a free-standing (100) film of 6 cation layers cut from β (C2/m) Ga2O3, indexed on a 12.2 × 3.0 × 5.8 Å cell, 2×1 cell, with 4 H2O taken up on each face per 35 Å² cell by PBEsol on r²SCAN+rVV10 geometries (remark: not checked against measurements) => energy relative to the bulk β (C2/m) phase and free H2O at 0 K -133.1 meV per cation